First-principles data

Crystal, Symmetry, Functional, Result
strontium magnesium tantalate (Sr3MgTa2O9), P-3m1, r²SCAN, average Bader volume of Sr 16.3 Å³; average Bader volume of Mg 4.4 Å³; average Bader volume of Ta 8.7 Å³; average Bader volume of O 13.5 Å³
Cl8 Fe2 Na1 Sr1, C2/m, r2SCAN+U+rVV10, average Bader volume of Na 9.1 Å³; average Bader volume of Sr 19.3 Å³; average Bader volume of Fe 12.3 Å³; average Bader volume of Cl 33.8 Å³
B7 Mo3 Y1, Pnma, r²SCAN, average Bader volume of Y 13.2 Å³; average Bader volume of Mo 12.7 Å³; average Bader volume of B 8.3 Å³
Fe1 Ir3 La2 P4, P-4m2, r²SCAN, average Bader volume of La 19.3 Å³; average Bader volume of Fe 12.2 Å³; average Bader volume of Ir 19.2 Å³; average Bader volume of P 15.5 Å³
Co2 Eu3 In15, P4/mbm, r²SCAN, average Bader volume of Eu 21.9 Å³; average Bader volume of Co 15.4 Å³; average Bader volume of In 25.3 Å³
Ge1 O1 S2 Tl2, P-1, r2SCAN+rVV10, average Bader volume of Tl 29.9 Å³; average Bader volume of Ge 10.6 Å³; average Bader volume of O 16.0 Å³; average Bader volume of S 29.2 Å³
Cs5LiFe2F12, R-3m, r2SCAN+U, average Bader volume of Cs 34.7 Å³; average Bader volume of Li 2.9 Å³; average Bader volume of Fe 7.2 Å³; average Bader volume of F 15.8 Å³
C26H26S2, P-1, r2SCAN+rVV10, average Bader volume of C 9.6 Å³; average Bader volume of H 7.0 Å³; average Bader volume of S 25.8 Å³
C26H48N2O4, P-1, r2SCAN+rVV10, average Bader volume of C 8.2 Å³; average Bader volume of H 6.5 Å³; average Bader volume of O 17.7 Å³; average Bader volume of N 14.0 Å³
C18H14MnN8O4, P-1, r2SCAN+rVV10, average Bader volume of Mn 9.8 Å³; average Bader volume of C 9.4 Å³; average Bader volume of O 15.7 Å³; average Bader volume of N 21.2 Å³; average Bader volume of H 5.5 Å³
Ca2IrO4, P-62m, r²SCAN, average Bader volume of Ca 11.2 Å³; average Bader volume of Ir 12.9 Å³; average Bader volume of O 12.2 Å³
Bi2 Cu1 O6 Pd1, P21/c, r2SCAN+U, average Bader volume of Bi 17.6 Å³; average Bader volume of Cu 9.5 Å³; average Bader volume of Pd 10.9 Å³; average Bader volume of O 11.9 Å³